## bare TiN(100), reaction InMe3 → InMe2* + Me* (dissociative adsorption), 1.16 nm² cell
r2SCAN+rVV10 results
remark: a structure isn't fully relaxed
d(In–C) at the TS (bond cleaved): 2.87 Å
lower bound on the imaginary frequency of the transition state: 71 cm-1